DFT results

1. YCoNiP2 (space group I-4m2): r²SCAN density 6.43 g/cm³, energy above competing phases 27 meV/atom, cohesive energy 5.09 eV/atom, states at Fermi level 0.36 per eV per atom
2. BaBePb3 (space group Pm-3m): r²SCAN density 8.60 g/cm³, energy above competing phases 331 meV/atom, cohesive energy 2.93 eV/atom, states at Fermi level 0.49 per eV per atom
3. LuZnSi (space group P-6m2): r²SCAN volume 18.4 Å³ per atom
4. NiGaGe (space group F-43m): GGA-PBEsol volume 14.8 Å³ per atom
5. ordered CuIn0.5Al0.5Te2 (space group I-4): the Wannier-Mott model (on r2SCAN's masses and permittivity) radius of the exciton by the Wannier-Mott model 68.5 Å, binding energy of the exciton by the Wannier-Mott model 0.011 eV
6. YAgS2 (space group I41md): HSE calculated band gap 1.88 eV
7. YAsS (space group P4/nmm): r2SCAN, for the best-conducting or the mean polarisation energy of the lowest plasmon for the best-conducting or the mean polarisation 18.26 eV
8. PaSnN3 (space group R3c): r²SCAN electronic permittivity 9.01, lowest optical vibration at Γ 104 cm⁻¹, highest vibration at Γ, with the longitudinal shift 699 cm⁻¹
9. LuPaO4 (space group I41/amd): GGA-PBEsol density 10.55 g/cm³
10. SbOCl (space group Ama2): r2SCAN+D4 density 4.13 g/cm³ [observed: SbOCl (P21/c): density 4.31 g/cm³ (directly measured density)]
11. RhPS (space group Pmn21): r²SCAN net magnetic moment 0.00 μB per atom
12. NaRaAu (space group Cmcm): linear response in PBEsol electron-phonon coupling λ 0.32
13. Tl2MnVBr6 (space group P21/c): r2SCAN+U+rVV10 holes' least distance to the next band, among the states near their edge 0.00 eV, hole mass in the lightest direction 4.90 mₑ, hole mass in the heaviest direction 7.75 mₑ, holes' distance to the next band at their edge 0.00 eV
14. ordered Sr0.5Ca0.5 (space group Pm-3m): r²SCAN density 2.13 g/cm³, energy above competing phases 33 meV/atom, cohesive energy 1.91 eV/atom, states at Fermi level 1.59 per eV per atom
15. LiTi2TaS6 (space group P-3m1): r2SCAN+rVV10, from the optical spectrum plasma energy of the free electrons 3.52 eV
16. Cs3GaTe3 (space group P63/m): PBEsol, harmonic lowest optical phonon at Γ (negative if imaginary) by PBEsol 14 cm⁻¹, highest phonon at Γ without the LO shift by PBEsol 239 cm⁻¹, lowest phonon among the waves that double the cell (negative if imaginary) by PBEsol 7 cm⁻¹, most imaginary phonon (negative, or 0 if there is none) by PBEsol 0 cm⁻¹, top of the phonon spectrum by PBEsol 248 cm⁻¹, mean phonon frequency by PBEsol 75 cm⁻¹